Q: What does r2SCAN+rVV10 give for the etch step *NbF + *F → NbF2(g) (the Nb is an adatom, and takes F from the terrace) on Nb(110) bearing 0.8 terrace F per nm² (lateral cell area of 1.23 nm²) (remark: not checked against measurements; a higher saddle may lie on the way)?
A: The activation energy is 0.41 eV and the reverse barrier from the adsorbed products is 0.74 eV.

Task: estimate the rev-vdW-DF2 result for CF3* dissociation to CF2* + F* at the (111) surface of iridium (remark: not checked against measurements).
Answer: ΔE_rxn (species adsorbed separately) 0.13 eV

Q: What does rev-vdW-DF2 give for the transition state of hydrogen in-diffusion at the Co–Si-terminated CoSi(100) surface (H coverage 1.3 atoms/nm², between the most stable subsurface sites at depths of up to 2.15 Å and 2.15–4.3 Å)?
A: The z(H) − z(top atoms of clean surface) is -2.77 angstrom, the nearest-neighbor H–Co distance is 1.53 angstrom, the nearest-neighbor H–Si distance is 1.68 angstrom and the H Bader charge is -0.44 e.

Task: estimate the r2SCAN ΔSCF result for Y on Al's site in wurtzite AlN (space group P63mc) (charge 0, atom: N with 3 Al at 1.85 to 1.86 Å and 1 Y at 2.16 Å, 2.2 Å from the defect) (remark: such values missed their lab check).
Answer: EB(N 1s) − EB(N 1s, perfect crystal) -0.59 eV, initial-state component of the nitrogen 1s XPS chemical shift, referenced to the defect-free host -0.49 eV and screening contribution to the N 1s binding-energy shift with respect to the pristine crystal -0.10 eV

Q: What does r2SCAN+rVV10 give for wurtzite Ga0.75Sc0.25N with In on 12.5% of the cation sites (stress-free, one quasi-random Ga30Sc12In6N48 cell, lowest unconstrained path found for polarization reversal in 48 formula units)?
A: The cell volume per cation at the saddle point is 25.44 Å^3, the c/a ratio in the transition-state geometry is 1.593 and the computed E_gap (at the transition state) is 2.20 eV.

Task: estimate the r2SCAN-D4//ωB97X-D3(BJ) result for dissociative electron attachment to gas-phase WF4Cl yielding F⁻ and WF3Cl (remark: not checked against measurements; a ground state's spin is unsure).
Answer: reaction threshold energy from thermochemistry at 0 K 1.75 eV

Q: What does ωB97M-V//ωB97X-D3(BJ) give for gaseous Rh(CO)(NH3) (name: ammine(carbonyl)rhodium)?
A: The proportion of Rh 4d character in the vertically ionised molecular orbital is 54 %, the proportion of Rh 5s character in the vertically ionised molecular orbital is 39 % and the r.m.s. radius of the orbital that loses an electron on vertical ionisation is 1.5 angstrom.

Q: What does r2SCAN on r2SCAN+rVV10 geometries give for a Cl atom (bonded to 3 Ru of the surface) of reacted WOCl4 (split into Cl3OW (on Ru) and Cl (on Ru)) on Ru(0001) (clean surface) (adsorbate coverage of 0.99 per nm²) (remark: other products may be lower)?
A: The ground-state Bader charge of Cl is -0.45 e, the Bader atomic charge q(Cl) in the core-hole final state, hole charge counted is -0.02 e and the extra electrons in the adsorbate's Bader volumes with the core hole relative to the ground state (overestimate of charge transfer) is 0.65.

Task: estimate the PBE0-D3(BJ) result for the gas-phase reaction MgCp(SiMe3) → MgCp + SiMe3.
Answer: R(Mg-Si_LG) in the reactant, LG = leaving group 2.581 angstrom, Σ(Wiberg-Mayer bond orders) to the leaving ligand 0.73, inverse compliance constant of the breaking bond 95 N/m, q_Bader(LG), reactant (LG = leaving group) -0.64 e and ΔE_elec for dissociation into unrelaxed fragments 239 kJ mol⁻¹

Task: estimate the optB88-vdW//r2SCAN+rVV10 result for the reaction O-H* + Mo(PhEt)2 → O-Mo(PhEt)(PhEt·H)* (Mo(PhEt)2 = bis(ethylbenzene)molybdenum) at a full inhibitor layer of acetic acid (bound by AcOH + OH* → C2H3O2* + H2O; 3.4 per nm²), less one molecule per cell, on amorphous SiO2 with 4.1 OH per nm² (1.45 nm² cell) (remark: not checked against measurements; a structure isn't fully relaxed; an unconfirmed saddle; one patch of a glass that a learned potential made; the slab has a lower form).
Answer: energy barrier with respect to the adsorbed state 1.85 eV

Task: estimate the HSE result for Mo3B2 (space group P4/mbm) (r2SCAN structure).
Answer: mean Fermi velocity vF 7.01 ×10⁵ m/s

Task: estimate the LAK on r2SCAN geometries result for a Zn atom (bonded to 3 O; to 4 O without the defect; 1.63 Å from the defect) at an O vacancy (charge 0; the missing O was bonded to 1 In, 1 Ga and 1 Zn; nearest metals Ga at 1.5 Å, Zn at 1.6 Å, In at 2.1 Å, In at 3.2 Å and In at 3.4 Å) in a-InGaZnO (In:Ga:Zn = 4:2:3) (remark: such values missed their lab check; a learned potential made the glass).
Answer: electric quadrupole interaction constant C_Q(⁶⁷Zn) 23.7 MHz